First-principles data

1. ferroelectric orthorhombic hafnium oxide, vacancy-H pair (V_Hf–Hᵢ): PBE0 (-1/-3) defect level above the top of the valence band 2.08 eV
2. monoclinic Al₄O₈Si (C2/m, #12), Si-site vacancy (V_Si): r2SCAN with HSE06 band edges (remark: further charges may be stable) (+1/0) defect level above the top of the valence band 1.40 eV, (+1/0) defect level below the bottom of the conduction band 5.23 eV, (0/-1) defect level above the top of the valence band 1.97 eV, (0/-1) defect level below the bottom of the conduction band 4.66 eV, (-1/-2) defect level above the top of the valence band 2.13 eV, (-1/-2) defect level below the bottom of the conduction band 4.50 eV